CaMgAg4Si2S8 (space group Amm2) | GGA-PBEsol (remark: doubtful) | orientationally averaged effective hole mass (harmonic average) 1.716 m₀
β-O, +2% (0001) biaxial strain, out-of-plane dimension fixed | rVV10 (remark: doubtful: two programs disagree under rVV10) | orientationally averaged effective hole mass (harmonic average) 4.311 m₀
RbCdCl2Br (space group P4/mmm) | DFT-LDA | orientationally averaged effective hole mass (harmonic average) 0.524 m₀
Tl3SeO4F (space group I4/mcm) | GGA-PBEsol | orientationally averaged effective hole mass (harmonic average) 0.833 m₀